Calculated properties

r2SCAN+rVV10 run on FeB-structured TiSi(110)–TiAl(101) interface (remark: this method failed its lab check) finished: work of separation W_sep = 3.04 J m-2, Wad (capped at 2γ_metal) = 3.04 J m-2, contact angle = 61 °
r2SCAN+rVV10 run on film of tetragonal Ti3Ge(100) on HfO2(100) (Pca21) (remark: this method failed a lab check: work of separation) finished: work of separation W_sep = 2.61 J m-2
r2SCAN+rVV10 run on matlockite-structured LaOBr(001)–CuPd(110) interface (remark: this method failed a lab check: a work of adhesion's change between two substrates) finished: work of separation W_sep = 0.60 J m-2, Wad (capped at 2γ_metal) = 0.60 J m-2, contact angle = 134 °
r2SCAN+rVV10 run on film of tetragonal LaCuOS(102) on cubic CdTe(110) finished: work of separation W_sep = 0.38 J m-2, shortest interatomic distance across the interface = 2.27 Å, potential step due to the interface dipole = -0.46 eV
r2SCAN+rVV10 run on film of orthorhombic InS(101) on tetragonal HfO2(101) finished: work of separation W_sep = 0.90 J m-2, shortest interatomic distance across the interface = 2.26 Å, potential step due to the interface dipole = 0.11 eV
HSE06+SOC run on Al0.6875Ga0.3125As0.5Sb0.5/In0.75Al0.25As, pseudomorphic on InP(001) finished: conduction-band edge of the second layer above that of the first layer = -0.865 eV, valence-band edge of the first layer above that of the second layer = 0.182 eV, computed band gap of the first layer = 1.562 eV, computed band gap of the second layer = 0.878 eV
r2SCAN+rVV10 run on film of rhombohedral Ba2BiSbO6(01-12) on cubic PbS(100) finished: shortest interatomic distance across the interface = 2.39 Å
r2SCAN+rVV10 run on film of cubic Rb2Te(110) on cubic InAs(110) finished: work of separation W_sep = 0.52 J m-2, shortest interatomic distance across the interface = 2.85 Å, potential step due to the interface dipole = -1.84 eV
r²SCAN run on Zr2Rh/AlSb(001) contact finished: interfacial energy γ = 0.10 J m-2
r2SCAN+rVV10 run on film of orthorhombic ZrGe(001) on orthorhombic MoO3(100) finished: shortest interatomic distance across the interface = 1.93 Å, potential step due to the interface dipole = -2.79 eV
r2SCAN+rVV10 run on Pnma IrGe(011) on Pbcn Rh2O3(010) (remark: this method failed a lab check: work of separation) finished: work of separation W_sep = 2.70 J m-2
r2SCAN+rVV10 with HSE06 band edges run on tetragonal MoB(001)/trigonal ZrS2(0001) Schottky contact (remark: this method failed a lab check: a barrier's change between two metals on one substrate) finished: electron barrier height = 0.21 eV, hole barrier height = 1.46 eV